DFT results

Formula & Space group & Case & Theory & Volume [A^3/atom] \\
\hline
Cd2SSe & P-4m2 & +1.5% biaxial strain in the (110) plane & PET-OMAD-S (machine-learned potential) & 27 \\
rhombohedral B₂NP & R3m, no. 160 & +1.5% biaxial strain in the (0001) plane & DFT-HSE06 & 9 \\